DFT results

DD-RSH-CAM run on wurtzite gallium mononitride, Hg atom occupying a Ga lattice site (remark: a charge may not be stable; this method missed its lab check on levels) finished: zero phonon line (electron capture at charge 0) = 2.53 eV, relaxation energy (electron capture at charge 0) = 0.45 eV, mean phonon energy (electron capture at charge 0) = 59 meV, lower bound on the Huang Rhys factor (electron capture at charge 0) = 7.7, classical barrier to nonradiative capture (electron capture at charge 0) = 2.42 eV, emission peak if radiative (electron capture at charge 0) = 2.09 eV
transition-state theory on PBE0-D3(BJ) run on gas-phase reaction SnF4 + H2S → SnF3(SH) + HF (remark: not checked against measurements; the barrier from the reactants' complex may be much higher) finished: log10 of the rate per molecule in s⁻¹ under 100 Pa of the co-reactant (200 °C) = 3.1, log10 of the rate per molecule in s⁻¹ under 100 Pa of the co-reactant (300 °C) = 3.1, log10 of the rate per molecule in s⁻¹ under 100 Pa of the co-reactant (400 °C) = 3.1